Computed values

r2SCAN+rVV10 run on Gd-doped monoclinic Hf₀.₅Zr₀.₅O₂ (P21/c) with Gd on 6.25% of cation sites and charge-compensating vacancies on 1.56% of O sites, polar-phase (001) in-plane lattice, ε_∥ = -2%, this phase in its lowest-energy epitaxial orientation, single quasirandom Hf₁₅Zr₁₅Gd₂O₆₃ supercell finished: cell volume divided by the number of cation sites = 34.17 Å^3, mean in-plane stress (tensile positive) = -9.8 GPa
r2SCAN+rVV10 run on polar orthorhombic (Pca21) HfO2 with Y on 6.25% of the cation sites, compensating vacancies on 1.56% of the O sites and uncompensated vacancies on 3.12% of the O sites, stress-free, one quasi-random Hf30Y2O61 cell, lowest unconstrained path found for polarization reversal in 32 formula units (remark: an electronic state is unsure; the saddle is unconfirmed) finished: cell volume per cation at the saddle point = 32.99 Å^3, calculated bandgap energy (at the transition state) = 1.07 eV